Computed values

| crystal | space group | case | theory | remark | result |
|---|---|---|---|---|---|
| cubic cadmium telluride | - | P–vacancy complex (P(Te)–V(Cd)) | HSE | the host may rearrange around P_Te–v_Cd(-1); P_Te–v_Cd can rearrange into a lower defect | trap level Et − Ev (2−/−) 0.93 eV; trap depth Ec − Et (2−/−) 0.58 eV |
| cubic scandium oxide | - | Zr–vacancy complex (Zr(Sc)–V(Sc)) | r²SCAN | the host may rearrange around Zr_Sc–v_Sc(+2); the host may rearrange around Zr_Sc–v_Sc(+1) | trap level Et − Ev (+/2+) 0.02 eV |
| Li4Ca2MgSi2N6 | C2/m | C on N's site, site 4i at 0.38 0 0.69 | r²SCAN with HSE06 band edges | - | trap level Et − Ev (0/+) 0.47 eV; trap depth Ec − Et (0/+) 4.11 eV; trap level Et − Ev (−/0) 1.62 eV; trap depth Ec − Et (−/0) 2.97 eV |
| Sr3HfTi2O9 | P-3m1 | (10-12) surface, ending in half a plane of O over Sr3HfTi2O3, from the bulk band edges | HSE | - | IP 7.1 eV |
| BN | F-43m | Si on N's site | HSE | - | photoluminescence linewidth at 300 K for recombination of a conduction-band electron with the defect in charge state 0 0.72 eV |
| CrNb3S6 | P6322 | - | r²SCAN | - | NN Cr–S separation 2.42 angstrom; NN Nb–S separation 2.47 angstrom |
| Li8PtO6 (2-1-13) | R-3 | terminated by Li over Li, Li and O, from the bulk band edges | HSE | - | electron affinity 0.9 eV |
| Gd3ZnO (100) | Pm-3m | terminated by Gd2O over GdZn | r²SCAN | - | E_vac − EF 2.9 eV |
| Te2O3F2 | P-1 | vacancy on the F sublattice, 2i Wyckoff site with reduced coordinates (0.39, 0.8, 0.52) | r²SCAN+rVV10 with HSE06 band edges | further charges may be stable | ZPL position for hole capture by a center of charge -1 2.74 eV; lattice reorganization energy λ (h⁺ capture, initial q = -1) 0.93 eV; average phonon energy for hole capture in charge state -1 48 meV; classical hole capture barrier from the configuration coordinate diagram (initial charge -1) 0.88 eV; luminescence peak if a centre of charge -1 captures a hole radiatively 1.81 eV; luminescence band width at 300 K for capture of a hole by the defect with charge -1 0.58 eV |
| SrBi2O4 | C2/m | (201) surface, ending in Bi over O, from the bulk band edges | r²SCAN+rVV10 | - | electron affinity 1.7 eV |
| LuV2O6 (011) | P-1 | terminated by O over O, O and V | r²SCAN+U | - | γ_surf 0.9 J m⁻² |
| Dy2OS2 | P21/c | substitutional F impurity at the S site, 4e position (0.18, 0.63, 0.58), grown under conditions most conducive to this defect | r²SCAN with HSE06 band edges | - | formation energy at the VBM for charge state +1 -1.55 eV; formation energy at the VBM for charge state 0 1.90 eV |